{"compound": "FeRh2In", "space_group": "P4/mmm, tetragonal", "system": "uniaxial [100] strain of -1.5%", "method": "r2SCAN+rVV10", "magnetization M [μB/atom]": 1.2}
{"compound": "SrHfNb2O8", "space_group": "C2/m, monoclinic", "method": "HSE12s+SOC", "remark": "doubtful", "directionally averaged hole effective mass (harmonic mean) [m0]": 1.966}
{"compound": "LaTi2AlC", "space_group": "P4/mmm, tetragonal", "method": "PET-OMat-S (machine-learned potential)", "elastic constant C44 [GPa]": 28.61, "Poisson's ratio (Voigt–Reuss–Hill average)": 0.279, "longitudinal wave velocity of the polycrystalline aggregate [km/s]": 5.831, "transverse elastic wave velocity in the polycrystal [km/s]": 3.228, "θD from elastic constants [K]": 400.8}
{"compound": "RuRhAu2", "space_group": "F222, orthorhombic", "method": "PBEsol+SOC", "DOS near EF (about ±0.4 eV) [states/eV per atom]": 1.328, "ΔH_mix relative to RhAu (I41/amd) and RuAu (I41/amd) [meV per atom]": 22.76}
{"compound": "Cd3Se2Te", "space_group": "Pmm2, orthorhombic", "method": "DFT-r2SCAN", "heat of formation [eV per atom]": -0.7}
{"compound": "Zn2Sn2As3Sb", "space_group": "C2", "system": "-1.6% biaxial strain in the (001) plane", "method": "PET-MAD-S 1.6 (machine-learned potential)", "V/N [Å^3/atom]": 26}
{"compound": "KYO2", "space_group": "P6_3/mmc, hexagonal", "method": "DFT-PBEsol", "heat of formation [eV per atom]": -2.9}
{"compound": "ordered In0.5Ga0.5S", "space_group": "I4/mcm, tetragonal", "method": "DFT-HSE06", "V/N [Å^3/atom]": 23}
{"compound": "Mg3BN3", "space_group": "P6_3/mmc, hexagonal", "system": "ε_biax = +0.8% in the (10-10) plane", "method": "DFT-PBEsol", "theoretical Eg [eV]": 1.3}
{"compound": "RbNaMgSe2", "space_group": "I-4m2, tetragonal", "method": "DFT-r2SCAN", "electron effective mass m* [m0]": 0.25}
{"compound": "Ba2Nb2O7", "space_group": "C2/m, monoclinic", "method": "BEEF-vdW", "min. optical phonon freq. at Γ (imag. as negative) [1/cm]": 54.35}
{"compound": "NaAuSnSe2", "space_group": "P2/c, monoclinic", "method": "DFT-r2SCAN", "crystallographic density Dx [g/cc]": 6.001, "mean nearest-neighbour distance [Å]": 2.615, "a-axis lattice constant [Å]": 7.301, "length of lattice vector b [Å]": 4.969, "unit cell dimension c [Å]": 7.725, "lattice parameter β (conventional cell) [°]": 101.2}
{"compound": "TiAs2S6", "space_group": "R3, rhombohedral", "system": "ε_biax = +1.5% in the (0001) plane", "method": "rVV10", "min. optical phonon freq. at Γ (imag. as negative) [1/cm]": 85.56}
{"compound": "Zn2Sb", "space_group": "P6_3/mmc, hexagonal", "method": "MACE-MPA-0 (machine-learned potential)", "heat of formation [eV per atom]": 0.1}
{"compound": "TaW5", "space_group": "Cmmm, orthorhombic", "method": "TPSS", "DOS near EF (about ±0.2 eV) [states/eV per atom]": 0.363}
{"compound": "CoSiN2", "space_group": "P6_3/mmc, hexagonal", "method": "DFT-HSE06", "elastic constant C33 [GPa]": 756.2, "elastic constant C44 [GPa]": 66.52, "Poisson's ratio (Voigt–Reuss–Hill average)": 0.319, "longitudinal wave velocity of the polycrystalline aggregate [km/s]": 8.111, "transverse elastic wave velocity in the polycrystal [km/s]": 4.181, "θD from elastic constants [K]": 656.5}